Relaxed structures from a DFT study of interstitial Li at the threading mixed (a+c) dislocation in AlN (P63mc)

They can include metastable forms and reference structures, such as a clean host or a free molecule. Learned potentials proposed many of the starting structures, and made any amorphous part.

The defect in the dipole's cell (Al336LiN336, charge -1), relaxed in r2SCAN:
673
Lattice="18.421 -18.8895 1.8583 18.7425 18.8895 -2.6399 0 0 9.9566" pbc="T T T"
N 21.316 8.983 -1.517
N 22.903 11.655 -1.528
Al 27.486 7.232 -1.397
N 16.732 11.738 -1.445
N 19.846 11.698 -1.4
Al 25.938 9.852 -1.258
Al 13.505 9.945 -1.178
N 18.533 14.422 -1.181
N 21.59 14.376 -1.247
N 15.451 14.48 -1.184
Al 24.434 7.206 -1.075
Al 26.068 4.573 -1.044
Al 15.11 7.21 -1.008
Al 22.877 9.872 -0.987
Al 24.467 12.52 -1.002
Al 18.257 7.219 -0.883
Al 21.365 7.203 -0.907
Al 16.66 9.925 -0.929
Al 19.789 9.898 -0.876
Al 15.182 12.661 -0.873
N 20.417 17.103 -0.929
N 17.34 17.164 -0.884
Al 27.889 2.015 -0.778
Al 16.829 4.521 -0.805
Al 19.953 4.522 -0.776
Al 23.032 4.52 -0.848
Al 18.316 12.607 -0.754
Al 21.416 12.572 -0.796
Al 24.839 1.845 -0.695
Al 29.613 -0.533 -0.557
Al 34.527 1.035 -0.579
Al 31.401 1.261 -0.641
Al 18.672 1.824 -0.59
Al 21.759 1.821 -0.62
Al 26.671 -0.826 -0.453
Al 17.02 15.34 -0.493
Al 20.106 15.289 -0.526
N 31.879 4.692 -0.27
Al 18.924 18.015 -0.22
Al 9.444 0.455 -0.068
Al 33.414 3.719 -0.061
N 7.092 4.406 -0.016
Al 28.711 -3.492 0.102
Al 6.56 0.778 0.067
Al 3.507 0.87 0.088
Al 13.175 -3.682 0.239
N 28.981 4.639 0.344
N 8.823 7.075 0.279
Al 5.429 3.534 0.396
N 10.382 9.857 0.394
N 30.568 -4.254 0.5
N 10.372 4.261 0.471
N 27.438 7.247 0.483
Al 30.416 -6.169 0.598
N 8.726 -4.671 0.647
Al 8.619 3.43 0.601
N 11.961 7.102 0.635
N 25.898 9.879 0.627
Al 11.766 -6.376 0.719
Al 7.185 6.196 0.69
N 13.529 9.908 0.74
N 7.177 -7.28 0.805
Al 30.557 3.875 0.755
N 26.053 4.555 0.837
N 24.413 7.21 0.812
Al 29.017 6.395 0.905
N 15.128 7.187 0.906
N 22.852 9.889 0.905
N 24.417 12.56 0.886
Al 10.254 -9.025 0.989
Al 10.278 -3.877 1.014
N 32.691 -1.536 1.035
N 13.674 4.409 0.955
N 23.038 4.51 1.044
Al 10.358 6.117 1.027
N 18.267 7.213 1.021
N 21.363 7.203 0.989
N 16.666 9.929 0.981
N 19.781 9.908 1.024
N 15.158 12.663 1.033
Al 32.296 -3.407 1.146
N 27.927 1.946 1.107
N 16.85 4.498 1.103
N 19.967 4.51 1.125
Al 27.471 9.002 1.054
N 18.293 12.625 1.149
N 21.38 12.599 1.1
Al 8.747 -6.419 1.217
N 5.838 -4.58 1.186
N 24.851 1.827 1.202
Al 11.931 8.962 1.165
N 29.564 -0.572 1.327
N 34.515 1.055 1.323
N 31.41 1.386 1.256
N 12.497 1.612 1.325
N 15.598 1.766 1.306
N 18.69 1.806 1.311
N 21.774 1.806 1.28
Al 25.981 6.341 1.315
Al 13.539 11.739 1.343
N 26.631 -0.83 1.439
Al 27.627 3.738 1.396
Al 13.554 6.259 1.406
Al 24.408 8.983 1.382
N 20.041 15.327 1.371
N 16.936 15.369 1.4
N 7.803 -1.972 1.511
N 20.5 -0.902 1.508
N 23.575 -0.896 1.477
Al 12.154 3.442 1.533
Al 22.925 6.307 1.546
Al 15.079 9.018 1.457
N 4.744 -1.836 1.629
N 11.316 -1.333 1.634
N 14.343 -0.993 1.632
N 17.423 -0.914 1.557
Al 24.609 3.634 1.631
Al 16.712 6.318 1.595
Al 19.835 6.316 1.635
Al 18.219 9.021 1.594
Al 21.331 8.992 1.566
Al 16.69 11.739 1.638
Al 22.913 11.652 1.561
N 22.324 -14.39 1.72
N 19.214 -14.33 1.746
Al 7.395 -3.752 1.746
N 19.217 -3.61 1.735
N 22.296 -3.615 1.691
N 25.386 -3.596 1.699
Al 34.292 -0.784 1.705
Al 15.315 3.587 1.71
Al 21.542 3.615 1.742
Al 19.83 11.692 1.679
N 18.871 18.059 1.677
Al 31.324 -0.537 1.812
N 9.415 0.486 1.794
Al 26.452 0.995 1.841
Al 18.444 3.618 1.768
N 33.387 3.789 1.808
Al 21.558 14.359 1.836
Al 15.237 14.492 1.791
N 16.157 -14.26 1.912
N 20.927 -11.687 1.873
N 24.069 -11.746 1.919
N 22.533 -9.026 1.914
N 20.918 -6.317 1.854
N 24.035 -6.33 1.869
N 16.16 -3.631 1.858
Al 23.356 0.92 1.91
Al 29.558 1.333 1.893
Al 18.46 14.402 1.885
Al 18.858 -17.966 1.988
N 17.832 -11.641 1.984
N 25.672 -9.051 2.018
N 19.42 -8.992 1.954
N 17.83 -6.306 1.955
N 27.18 -6.308 2.001
Al 4.414 -3.645 2.008
N 28.487 -3.471 1.977
N 6.567 0.817 1.957
Al 14.121 0.838 2.005
N 3.523 0.897 1.986
Al 17.187 0.902 1.981
Al 20.268 0.91 1.956
N 16.337 -8.977 2.136
N 13.147 -3.757 2.105
Al 22.075 -1.799 2.148
Al 25.16 -1.768 2.128
Al 28.233 -1.618 2.126
Al 33.034 2.004 2.063
Al 20.375 17.079 2.144
Al 20.734 -15.295 2.233
N 14.772 -6.34 2.188
Al 18.999 -1.799 2.191
Al 11.174 0.524 2.178
Al 17.29 17.131 2.188
Al 17.671 -15.243 2.326
N 14.768 -11.602 2.264
Al 23.87 -4.504 2.342
Al 15.935 -1.821 2.277
Al 9.486 -1.482 2.34
Al 6.353 -1.018 2.296
N 5.451 3.568 2.304
Al 22.466 -12.621 2.425
Al 17.723 -4.505 2.444
Al 20.781 -4.507 2.351
Al 26.962 -4.461 2.412
Al 12.894 -1.969 2.398
Al 3.258 -0.923 2.367
Al 19.37 -12.578 2.463
Al 20.971 -9.905 2.505
Al 24.087 -9.941 2.534
N 13.263 -8.973 2.46
Al 19.39 -7.201 2.514
Al 22.483 -7.218 2.466
Al 25.613 -7.219 2.545
N 30.384 -6.309 2.475
N 8.637 3.436 2.493
N 30.421 3.728 2.523
Al 17.893 -9.879 2.624
N 11.714 -6.344 2.597
N 7.207 6.208 2.599
Al 16.315 -12.531 2.661
N 11.723 -11.598 2.685
Al 27.226 -9.976 2.711
Al 16.337 -7.202 2.694
Al 14.711 -4.552 2.655
Al 8.195 1.595 2.656
Al 5.115 1.74 2.672
Al 2.034 1.801 2.689
Al 28.746 -7.198 2.793
Al 30.314 -4.369 2.801
N 10.149 -3.662 2.784
Al 31.963 4.611 2.84
N 28.956 6.36 2.786
N 8.812 8.884 2.771
Al 14.837 -9.853 2.892
N 10.203 -8.998 2.87
N 27.423 8.977 2.937
Al 13.293 -7.211 3.019
Al 7.093 4.367 3.048
N 10.411 6.114 2.951
Al 13.296 -12.477 3.063
N 8.69 -6.363 3.095
Al 11.704 -4.558 3.113
N 32.138 -3.453 3.066
N 11.959 8.946 3.087
N 25.927 6.312 3.201
N 13.535 11.766 3.245
Al 11.785 -9.857 3.28
N 27.525 3.673 3.261
N 13.583 6.242 3.317
Al 8.788 7.063 3.346
N 24.371 8.966 3.271
N 12.138 3.449 3.426
N 22.885 6.285 3.44
N 15.093 9.021 3.37
Al 10.263 -7.253 3.463
N 24.543 3.598 3.523
Al 29.099 4.611 3.47
N 16.708 6.305 3.5
N 19.81 6.301 3.535
N 18.215 9.024 3.498
N 21.312 8.986 3.462
Al 10.327 9.842 3.488
N 22.899 11.657 3.45
N 16.699 11.772 3.548
N 7.291 -3.665 3.611
N 34.225 -0.769 3.587
N 15.295 3.565 3.617
N 21.493 3.585 3.642
Al 10.411 4.291 3.556
Al 27.487 7.229 3.581
N 19.836 11.704 3.579
N 31.291 -0.56 3.684
N 26.396 0.963 3.744
N 18.41 3.593 3.671
Al 11.942 7.121 3.696
Al 25.938 9.851 3.721
N 21.583 14.378 3.728
N 15.344 14.591 3.739
Al 8.842 -4.629 3.766
N 23.302 0.886 3.812
N 29.512 1.292 3.779
Al 13.492 9.944 3.812
N 18.513 14.431 3.783
N 18.867 -17.941 3.889
Al 7.222 -7.262 3.904
N 4.341 -3.597 3.899
N 14.094 0.802 3.901
N 17.15 0.868 3.88
N 20.221 0.878 3.857
N 33.016 2.043 3.94
Al 26.066 4.576 3.933
Al 24.433 7.207 3.903
N 22.024 -1.83 4.049
N 25.107 -1.798 4.035
N 28.175 -1.635 4.007
Al 13.649 4.457 4.017
Al 15.107 7.211 3.973
Al 16.646 9.943 4.047
Al 22.875 9.873 3.991
Al 24.466 12.52 3.976
N 20.414 17.108 4.044
N 20.748 -15.27 4.135
N 18.951 -1.833 4.09
Al 32.614 -1.716 4.092
N 11.153 0.553 4.053
Al 23.029 4.523 4.13
Al 18.253 7.225 4.095
Al 21.363 7.206 4.071
Al 19.784 9.902 4.102
Al 15.134 12.738 4.092
N 17.341 17.188 4.091
N 17.671 -15.218 4.22
N 20.732 -4.534 4.249
N 23.806 -4.532 4.247
N 15.891 -1.861 4.173
N 9.428 -1.377 4.241
N 6.294 -0.962 4.198
Al 27.881 2.017 4.19
Al 16.828 4.523 4.174
Al 19.95 4.525 4.203
Al 18.306 12.617 4.225
Al 21.412 12.573 4.181
N 22.474 -12.602 4.327
Al 5.844 -4.6 4.285
N 17.671 -4.535 4.337
N 26.833 -4.51 4.289
N 12.873 -2.024 4.276
N 3.202 -0.875 4.266
Al 31.387 1.23 4.319
Al 24.824 1.857 4.282
N 19.366 -12.561 4.358
N 20.959 -9.901 4.404
N 24.088 -9.943 4.44
N 19.357 -7.213 4.41
N 22.458 -7.232 4.368
Al 29.555 -0.519 4.445
Al 34.479 0.978 4.378
Al 12.498 1.682 4.396
Al 15.582 1.799 4.381
Al 18.667 1.826 4.388
Al 21.75 1.824 4.358
Al 20.102 15.293 4.445
N 16.297 -12.51 4.546
N 17.868 -9.874 4.515
N 25.59 -7.243 4.454
N 14.645 -4.589 4.538
Al 26.593 -0.78 4.539
N 8.144 1.661 4.547
Al 17.015 15.36 4.458
Al 17.379 -17.03 4.618
N 16.289 -7.217 4.582
N 29.817 -4.565 4.623
Al 7.746 -2.045 4.61
Al 17.405 -0.889 4.636
Al 20.477 -0.884 4.588
Al 23.546 -0.874 4.556
N 1.99 1.846 4.587
N 5.074 1.79 4.571
N 28.689 -7.284 4.688
Al 28.303 -3.453 4.69
Al 4.705 -1.867 4.707
Al 11.286 -1.212 4.73
Al 14.329 -0.949 4.709
N 31.874 4.67 4.705
Al 19.245 -14.371 4.83
Al 22.341 -14.421 4.795
N 14.796 -9.861 4.778
Al 19.198 -3.593 4.817
Al 22.258 -3.598 4.774
Al 25.313 -3.57 4.804
Al 18.932 18.023 4.762
N 13.252 -12.494 4.94
N 13.234 -7.239 4.903
Al 20.906 -6.307 4.932
Al 24.005 -6.314 4.938
Al 16.157 -3.605 4.945
Al 9.441 0.455 4.911
Al 33.412 3.695 4.912
Al 16.211 -14.309 5.004
Al 24.063 -11.758 4.99
Al 20.939 -11.703 4.953
Al 19.429 -8.992 5.036
Al 22.526 -9.025 4.99
Al 17.834 -6.295 5.039
N 11.618 -4.638 4.981
Al 6.556 0.779 5.046
N 7.093 4.41 4.964
Al 17.865 -11.66 5.071
Al 25.649 -9.047 5.085
Al 27.118 -6.266 5.067
Al 3.498 0.869 5.066
N 11.738 -9.88 5.161
Al 16.363 -8.978 5.227
Al 13.173 -3.682 5.218
N 10.204 -7.284 5.342
Al 14.792 -6.322 5.283
Al 30.232 -6.33 5.262
N 29.005 4.616 5.331
N 8.827 7.091 5.265
Al 14.822 -11.629 5.36
Al 5.428 3.536 5.375
N 10.385 9.91 5.403
N 10.374 4.268 5.452
N 27.444 7.239 5.46
Al 13.307 -8.989 5.555
N 8.724 -4.672 5.626
Al 8.62 3.434 5.581
N 11.962 7.12 5.613
N 25.901 9.875 5.605
Al 11.765 -6.378 5.697
Al 30.576 3.81 5.748
Al 7.188 6.204 5.671
N 13.512 9.976 5.727
Al 11.785 -11.63 5.785
N 7.175 -7.28 5.784
N 26.054 4.555 5.814
N 24.415 7.208 5.79
N 13.673 4.416 5.934
Al 29.025 6.379 5.88
N 15.121 7.205 5.885
N 22.854 9.886 5.883
N 24.422 12.557 5.863
Al 10.254 -9.027 5.968
Al 10.276 -3.879 5.992
N 32.716 -1.484 6.002
N 23.038 4.51 6.023
Al 10.361 6.127 6.006
N 18.265 7.216 5.998
N 21.363 7.202 5.967
Al 27.475 8.996 6.03
N 16.663 9.939 5.953
N 19.783 9.905 6.001
N 15.171 12.736 6.007
N 27.924 1.947 6.078
N 16.847 4.502 6.081
N 19.966 4.511 6.103
Al 11.932 8.988 6.144
N 18.307 12.628 6.129
N 21.387 12.596 6.078
Al 8.746 -6.42 6.195
N 5.835 -4.579 6.164
N 31.387 1.451 6.208
N 24.849 1.831 6.182
N 29.559 -0.531 6.32
N 34.508 1.089 6.281
N 12.497 1.615 6.303
N 15.598 1.768 6.285
N 18.689 1.807 6.29
N 21.773 1.807 6.259
Al 25.984 6.34 6.293
Al 13.494 11.85 6.287
N 20.097 15.331 6.344
Al 30.074 -4.131 6.435
N 26.616 -0.81 6.431
Al 27.628 3.737 6.368
Al 13.552 6.268 6.385
Al 15.07 9.044 6.432
Al 24.411 8.981 6.36
N 17.1 15.393 6.36
N 17.33 -16.992 6.511
N 7.802 -1.971 6.489
N 17.422 -0.914 6.536
N 20.498 -0.902 6.488
N 23.569 -0.894 6.455
Al 12.155 3.445 6.511
Al 22.926 6.306 6.524
Al 21.332 8.99 6.544
Al 22.919 11.648 6.539
N 28.358 -3.394 6.595
Al 32.429 -3.243 6.597
N 4.742 -1.835 6.606
N 11.316 -1.332 6.613
N 14.342 -0.992 6.611
Al 24.61 3.635 6.611
Al 16.708 6.325 6.572
Al 19.833 6.317 6.613
Al 18.217 9.023 6.57
Al 16.692 11.742 6.6
N 22.322 -14.391 6.699
N 19.206 -14.338 6.725
Al 7.394 -3.752 6.723
N 19.215 -3.61 6.716
N 22.292 -3.615 6.677
N 25.379 -3.586 6.712
Al 34.316 -0.737 6.679
Al 15.315 3.59 6.688
Al 18.442 3.62 6.746
Al 21.541 3.615 6.721
Al 19.838 11.685 6.657
N 18.916 18.072 6.658
N 20.916 -6.318 6.833
N 24.03 -6.326 6.845
N 16.159 -3.631 6.838
Al 31.327 -0.516 6.774
N 9.415 0.487 6.773
Al 26.453 1.007 6.832
N 33.384 3.801 6.787
Al 21.59 14.355 6.815
N 16.15 -14.271 6.888
N 20.925 -11.689 6.852
N 24.071 -11.743 6.899
N 19.419 -8.994 6.933
N 22.533 -9.026 6.894
N 17.829 -6.307 6.934
N 6.566 0.819 6.935
Al 20.268 0.911 6.936
Al 23.356 0.921 6.89
Al 29.552 1.349 6.886
Al 18.551 14.398 6.871
Al 15.52 14.517 6.886
Al 18.839 -17.976 6.965
N 17.83 -11.646 6.962
N 25.677 -9.037 6.997
N 27.169 -6.252 6.983
Al 4.412 -3.644 6.984
Al 14.121 0.839 6.984
N 3.521 0.9 6.963
Al 17.186 0.903 6.959
Al 33.03 2.02 7.05
N 16.336 -8.98 7.115
N 13.148 -3.758 7.083
Al 22.075 -1.798 7.131
Al 25.159 -1.758 7.118
Al 28.244 -1.62 7.066
Al 20.404 17.079 7.125
Al 20.729 -15.298 7.211
N 14.765 -11.609 7.244
N 14.771 -6.341 7.167
N 30.32 -6.08 7.227
Al 18.998 -1.799 7.171
Al 11.174 0.525 7.156
Al 17.348 17.149 7.166
Al 17.66 -15.259 7.3
Al 20.781 -4.508 7.332
Al 23.876 -4.503 7.33
Al 15.935 -1.821 7.256
Al 9.486 -1.481 7.318
Al 6.353 -1.017 7.274
Al 3.26 -0.922 7.344
N 5.453 3.572 7.282
Al 19.368 -12.583 7.44
Al 22.467 -12.62 7.403
N 13.264 -8.976 7.438
Al 22.485 -7.217 7.444
Al 17.722 -4.506 7.423
Al 27.031 -4.403 7.408
Al 12.893 -1.968 7.376
Al 20.972 -9.906 7.483
Al 24.093 -9.934 7.511
Al 19.39 -7.202 7.493
Al 25.624 -7.198 7.517
N 8.638 3.44 7.473
N 30.421 3.733 7.526
Al 16.313 -12.54 7.639
Al 17.892 -9.882 7.602
N 11.715 -6.346 7.576
Al 14.711 -4.553 7.633
Al 8.195 1.597 7.635
Al 5.115 1.743 7.65
N 7.216 6.222 7.579
N 11.726 -11.604 7.663
Al 27.232 -9.949 7.701
Al 16.336 -7.205 7.672
Al 28.793 -7.081 7.748
Al 2.035 1.805 7.666
N 10.206 -9.002 7.848
N 10.152 -3.663 7.761
Al 31.96 4.624 7.821
N 28.954 6.364 7.761
Al 14.835 -9.859 7.87
N 10.416 6.123 7.927
N 27.423 8.978 7.914
Al 13.293 -12.496 8.038
Al 13.293 -7.214 7.998
Al 7.095 4.375 8.026
N 8.693 -6.366 8.073
Al 11.706 -4.559 8.091
N 11.979 8.957 8.058
N 27.524 3.665 8.236
N 25.928 6.309 8.18
N 24.373 8.965 8.249
N 13.576 11.79 8.228
Al 11.787 -9.863 8.258
N 13.584 6.245 8.296
Al 8.801 7.084 8.322
N 15.104 9.02 8.341
Al 10.265 -7.256 8.441
N 32.672 -3.178 8.412
N 12.138 3.451 8.403
Al 29.087 4.619 8.442
N 22.887 6.282 8.419
Al 10.381 9.909 8.443
N 24.548 3.591 8.503
Al 10.411 4.296 8.532
N 16.71 6.304 8.477
N 19.814 6.297 8.513
N 18.225 9.013 8.474
N 7.3 -3.666 8.587
N 34.347 -0.656 8.568
N 31.36 -0.498 8.641
N 15.296 3.565 8.595
N 18.412 3.592 8.65
N 21.497 3.582 8.62
Al 8.847 -4.631 8.743
Li 31.15 -4.213 8.658
N 26.422 0.945 8.734
Al 11.945 7.129 8.673
N 20.228 0.876 8.836
N 23.314 0.88 8.791
N 29.524 1.296 8.774
N 18.864 -17.934 8.867
Al 7.226 -7.266 8.881
N 4.361 -3.598 8.874
N 14.096 0.802 8.879
N 17.153 0.868 8.858
N 33.034 2.072 8.936
N 22.048 -1.831 9.031
N 25.153 -1.801 9.018
N 28.287 -1.732 8.988
N 11.156 0.553 9.03
Al 13.649 4.459 8.994
N 20.749 -15.266 9.113
N 18.962 -1.833 9.069
Al 32.779 -1.518 9.116
N 17.671 -15.21 9.193
N 20.761 -4.531 9.23
N 23.892 -4.526 9.232
N 15.896 -1.861 9.151
N 9.432 -1.378 9.219
N 6.303 -0.962 9.175
N 3.221 -0.873 9.243
N 19.368 -12.557 9.336
N 22.479 -12.596 9.305
N 22.479 -7.223 9.348
Al 5.856 -4.603 9.262
N 17.682 -4.534 9.315
N 27.141 -4.445 9.348
N 12.876 -2.024 9.254
N 20.966 -9.896 9.382
N 24.102 -9.929 9.419
N 19.365 -7.209 9.388
N 25.645 -7.212 9.432
Al 12.499 1.683 9.373
Al 15.584 1.799 9.36
N 16.299 -12.506 9.524
N 17.871 -9.871 9.493
N 14.649 -4.588 9.516
Al 23.577 -0.88 9.536
N 8.147 1.661 9.525
N 5.08 1.79 9.548
Al 17.379 -17.018 9.592
N 27.263 -9.961 9.613
N 16.293 -7.215 9.56
Al 7.752 -2.046 9.588
Al 17.412 -0.89 9.614
Al 20.491 -0.887 9.565
N 2.003 1.851 9.565
N 28.866 -7.122 9.688
Al 22.304 -3.6 9.748
Al 4.718 -1.868 9.685
Al 11.288 -1.212 9.708
Al 14.332 -0.949 9.687
Al 19.246 -14.367 9.807
Al 22.343 -14.417 9.773
N 14.797 -9.857 9.755
Al 19.214 -3.594 9.794
Al 25.443 -3.569 9.764
N 13.251 -12.488 9.916
Al 20.941 -11.699 9.931
N 13.236 -7.238 9.881
Al 20.919 -6.305 9.91
Al 24.036 -6.31 9.92
Al 16.163 -3.605 9.923
Al 16.211 -14.304 9.982
Al 17.867 -11.657 10.049
Al 24.067 -11.75 9.968
Al 19.433 -8.99 10.014
Al 22.533 -9.019 9.968
Al 17.839 -6.294 10.017
N 11.62 -4.637 9.958
N 11.738 -9.878 10.14
Al 25.665 -9.03 10.066
Al 27.2 -6.259 10.053
Al 16.365 -8.977 10.204
Al 14.823 -11.625 10.336
N 10.205 -7.284 10.32
Al 14.794 -6.322 10.261
Al 13.308 -8.987 10.533
Al 11.783 -11.627 10.762
N 17.36 -16.96 11.492
